Calculated properties

We ran r²SCAN with semicore states on an O atom (bonded to 3 Ga at 1.87 to 1.94 Å) in non-crystalline Ga-Zn oxide of metal composition Ga:Zn = 2:1 (no defects, quench #7) (remark: such values missed their lab check; a learned potential made the glass) and found that its ¹⁷O quadrupole coupling constant (C_Q) is 5.84 MHz.
When an O atom (bonded to 3 Ga; 2.18 Å from the defect) at an O vacancy holding two H (charge +2; as one H on metal and a hydroxyl; the missing O was bonded to 3 Ga; nearest metals Ga at 1.8 Å, Ga at 2.3 Å, Ga at 2.7 Å, Ga at 3.0 Å and Ga at 3.0 Å) in non-crystalline In-Ga oxide of metal composition In:Ga = 1:2 is calculated with HSE06 on r²SCAN geometries (remark: such values missed their lab check; a learned potential made the glass), the ¹⁷O quadrupole coupling constant (C_Q) is 4.47 MHz.
When an O atom (bonded to 2 In and 1 Ga; 2.99 Å from the defect) at an O vacancy holding one H (charge +1; as H on metal; the missing O was bonded to 1 In and 2 Ga; nearest metals Ga at 1.6 Å, Ga at 2.8 Å, In at 2.8 Å, In at 2.9 Å and Zn at 3.2 Å) in amorphous In-Ga-Zn-O (In:Ga:Zn = 1:2:1) is calculated with LAK on r²SCAN geometries (remark: such values missed their lab check; a learned potential made the glass), the ¹⁷O quadrupole coupling constant (C_Q) is 3.26 MHz.
We ran r²SCAN with semicore states on an O atom (bonded to 2 In and 3 Zn at 2.07 to 2.31 Å) in non-crystalline In-Zn oxide of metal composition In:Zn = 1:2 (no defects, quench #4) (remark: such values missed their lab check; a learned potential made the glass) and found that its ¹⁷O quadrupole coupling constant (C_Q) is 2.62 MHz.
We ran LAK on r²SCAN geometries on an O atom (bonded to 1 In and 2 Ga; 3.08 Å from the defect) at an O vacancy (charge +2; the missing O was bonded to 3 Ga; nearest metals Ga at 2.3 Å, Ga at 2.3 Å, Ga at 2.9 Å, Zn at 3.0 Å and Ga at 3.0 Å) in amorphous In-Ga-Zn-O (In:Ga:Zn = 1:4:1) (remark: such values missed their lab check; a learned potential made the glass; includes a lasting rearrangement of the glass) and found that its ¹⁷O quadrupole coupling constant (C_Q) is 5.48 MHz.
When an O atom (bonded to 2 In and 2 Ga; 3.60 Å from the defect) at interstitial H (charge -1; as H on metal; nearest metals In at 1.8 Å, Ga at 2.4 Å, Ga at 2.9 Å, In at 2.9 Å and Zn at 3.0 Å) in amorphous In-Ga-Zn-O (In:Ga:Zn = 3:2:1) is calculated with LAK on r²SCAN geometries (remark: such values missed their lab check; a learned potential made the glass; usually not the lowest form at this charge), the ¹⁷O quadrupole coupling constant (C_Q) is -2.16 MHz.
We ran HSE06 on r²SCAN geometries on an O atom (bonded to 3 In; 3.04 Å from the defect) at an O vacancy (charge +2; the missing O was bonded to 3 In and 1 Zn; nearest metals In at 2.3 Å, Zn at 2.4 Å, In at 2.7 Å, In at 2.8 Å and In at 3.0 Å) in non-crystalline In-Zn oxide of metal composition In:Zn = 2:1 (remark: such values missed their lab check; a learned potential made the glass; includes a lasting rearrangement of the glass) and found that its ¹⁷O quadrupole coupling constant (C_Q) is 6.20 MHz.
We ran LAK on r²SCAN geometries on an O atom (bonded to 1 In, 1 Ga and 1 Zn; 2.95 Å from the defect) at an O vacancy (charge +2; the missing O was bonded to 2 In, 1 Ga and 1 Zn; nearest metals In at 2.3 Å, Zn at 2.5 Å, Ga at 2.8 Å, In at 2.8 Å and Ga at 3.0 Å) in amorphous In-Ga-Zn-O (In:Ga:Zn = 1:1:2) (remark: such values missed their lab check; a learned potential made the glass) and found that its ¹⁷O quadrupole coupling constant (C_Q) is 4.17 MHz.
We ran LAK on r²SCAN geometries on an O atom (bonded to 3 Ga; 2.94 Å from the defect) at an O vacancy (charge 0; the missing O was bonded to 3 Ga; nearest metals Ga at 1.4 Å, Ga at 1.6 Å, Ga at 2.8 Å, Ga at 3.2 Å and Ga at 3.4 Å) in non-crystalline In-Ga oxide of metal composition In:Ga = 1:5 (remark: such values missed their lab check; a learned potential made the glass) and found that its ¹⁷O quadrupole coupling constant (C_Q) is 5.60 MHz.
We ran LAK on r²SCAN geometries on an O atom (bonded to 3 In and 1 Zn at 2.11 to 2.39 Å) in amorphous In-Zn oxide (In:Zn = 5:1) (defect-free, quenched sample 5) (remark: such values missed their lab check; a learned potential made the glass) and found that its ¹⁷O quadrupole coupling constant (C_Q) is -2.68 MHz.
We ran HSE06 on r²SCAN geometries on an O atom (bonded to 4 In; 3.60 Å from the defect) at interstitial H (charge -1; as H on metal; nearest metals In at 1.9 Å, In at 2.0 Å, Zn at 2.3 Å, Zn at 2.8 Å and In at 3.2 Å) in amorphous In-Ga-Zn oxide (In:Ga:Zn = 3:1:2) (remark: such values missed their lab check; a learned potential made the glass; usually not the lowest form at this charge) and found that its ¹⁷O quadrupole coupling constant (C_Q) is -2.35 MHz.
When an O atom (bonded to 2 In and 1 Ga at 1.87 to 2.09 Å) in amorphous In-Ga-Zn-O (In:Ga:Zn = 2:1:2) (no defects, quench #7) is calculated with r²SCAN with semicore states (remark: such values missed their lab check; a learned potential made the glass), the ¹⁷O quadrupole coupling constant (C_Q) is 5.05 MHz.
We ran r²SCAN with semicore states on an O atom (bonded to 4 Zn at 1.93 to 2.05 Å) in non-crystalline In-Zn oxide of metal composition In:Zn = 1:5 (no defects, quench #6) (remark: such values missed their lab check; a learned potential made the glass) and found that its ¹⁷O quadrupole coupling constant (C_Q) is 2.46 MHz.
When an O atom (bonded to 2 In and 1 Zn; 2.90 Å from the defect) at an O vacancy (charge 0; the missing O was bonded to 3 In and 1 Zn; nearest metals Zn at 1.7 Å, In at 2.0 Å, In at 2.2 Å, In at 2.8 Å and Zn at 3.0 Å) in amorphous In-Ga-Zn-O (In:Ga:Zn = 5:1:3) is calculated with r²SCAN (remark: such values missed their lab check; a learned potential made the glass; it may ionize in a larger cell), the ¹⁷O quadrupole coupling constant (C_Q) is 4.71 MHz and the ηQ is 0.43.
We ran HSE06 on r²SCAN geometries on an O atom (bonded to 3 In; 2.91 Å from the defect) at an O vacancy (charge 0; the missing O was bonded to 4 In; nearest metals In at 1.9 Å, In at 2.3 Å, In at 2.6 Å, In at 2.6 Å and In at 2.8 Å) in amorphous In-Ga-Zn-O (In:Ga:Zn = 3:1:1) (remark: such values missed their lab check; a learned potential made the glass; it may ionize in a larger cell) and found that its ¹⁷O quadrupole coupling constant (C_Q) is 6.48 MHz.
When an O atom (bonded to 2 In and 2 Ga; 3.33 Å from the defect) at an O vacancy (charge +2; the missing O was bonded to 1 In and 2 Ga; nearest metals In at 2.2 Å, Ga at 2.4 Å, Ga at 2.8 Å, Ga at 2.9 Å and Zn at 3.0 Å) in amorphous In-Ga-Zn-O (In:Ga:Zn = 1:3:2) is calculated with LAK on r²SCAN geometries (remark: such values missed their lab check; a learned potential made the glass), the ¹⁷O quadrupole coupling constant (C_Q) is 2.96 MHz.
We ran LAK on r²SCAN geometries on an O atom (bonded to 2 In, 1 Ga and 1 Zn; 2.76 Å from the defect) at an O vacancy (charge 0; the missing O was bonded to 2 In and 2 Zn; nearest metals In at 1.6 Å, Zn at 1.8 Å, In at 2.3 Å, Zn at 2.5 Å and Zn at 3.4 Å) in amorphous In-Ga-Zn-O (In:Ga:Zn = 2:1:3) (remark: such values missed their lab check; a learned potential made the glass) and found that its ¹⁷O quadrupole coupling constant (C_Q) is -2.20 MHz.
When an O atom (bonded to 1 Ga and 2 Zn; 3.60 Å from the defect) at an O vacancy holding two H (charge +2; as one H on metal and a hydroxyl; the missing O was bonded to 2 Ga and 1 Zn; nearest metals Ga at 1.9 Å, Ga at 1.9 Å, Ga at 2.9 Å, Zn at 3.0 Å and Zn at 3.3 Å) in non-crystalline Ga-Zn oxide of metal composition Ga:Zn = 1:2 is calculated with HSE06 on r²SCAN geometries (remark: such values missed their lab check; a learned potential made the glass), the ¹⁷O quadrupole coupling constant (C_Q) is 4.60 MHz.
When an O atom (of a hydroxyl; neighbours Ga at 1.86 Å (which has 5 O), In at 2.16 Å (5 O); H at 1.026 Å; 1.03 Å from the defect) at interstitial H (charge +1; as a hydroxyl; nearest metals In at 2.3 Å, Ga at 2.4 Å, Ga at 2.7 Å, In at 3.0 Å and In at 3.2 Å) in non-crystalline In-Ga oxide of metal composition In:Ga = 2:1 is calculated with HSE06 on r²SCAN geometries (remark: such values missed their lab check; a learned potential made the glass; the sign means little, as η is near 1), the ¹⁷O quadrupole coupling constant (C_Q) is -3.88 MHz and the ηQ is 0.94.
We ran LAK on r²SCAN geometries on an O atom (bonded to 4 Zn at 1.93 to 2.05 Å) in amorphous Ga-Zn oxide (Ga:Zn = 1:5) (defect-free, quenched sample 5) (remark: such values missed their lab check; a learned potential made the glass) and found that its ¹⁷O quadrupole coupling constant (C_Q) is 2.59 MHz.
When an O atom (bonded to 4 Zn; 3.00 Å from the defect) at an O vacancy with one H 3.0 Å away (charge -1; as H on metal; the missing O was bonded to 1 In and 2 Zn; the metals nearest to the vacant site are In at 1.5 Å, Zn at 1.7 Å, Zn at 2.6 Å, Ga at 3.1 Å and Zn at 3.1 Å) in amorphous In-Ga-Zn-O (In:Ga:Zn = 1:1:4) is calculated with r²SCAN (remark: such values missed their lab check; a learned potential made the glass; metals trap two of the electrons, and in HSE06 such forms are almost never as stable as charge +1), the ¹⁷O quadrupole coupling constant (C_Q) is -1.87 MHz and the ηQ is 0.54.
We ran r²SCAN with semicore states on an O atom (bonded to 3 In at 2.05 to 2.08 Å) in amorphous In-Ga oxide (In:Ga = 1:1) (defect-free, quenched sample 5) (remark: such values missed their lab check; a learned potential made the glass) and found that its ¹⁷O quadrupole coupling constant (C_Q) is 5.67 MHz.
When an O atom (bonded to 3 Ga; 2.92 Å from the defect) at an O vacancy (charge 0; the missing O was bonded to 2 In and 1 Ga; nearest metals Ga at 1.5 Å, In at 2.4 Å, In at 2.5 Å, Zn at 2.9 Å and Ga at 2.9 Å) in amorphous In-Ga-Zn-O (In:Ga:Zn = 2:3:1) is calculated with HSE06 on r²SCAN geometries (remark: such values missed their lab check; a learned potential made the glass), the ¹⁷O quadrupole coupling constant (C_Q) is 5.42 MHz.
When an O atom (bonded to 1 In and 3 Zn at 1.99 to 2.22 Å) in amorphous In-Ga-Zn-O (In:Ga:Zn = 4:1:1) (no defects, quench #5) is calculated with LAK on r²SCAN geometries (remark: such values missed their lab check; a learned potential made the glass), the ¹⁷O quadrupole coupling constant (C_Q) is -1.63 MHz.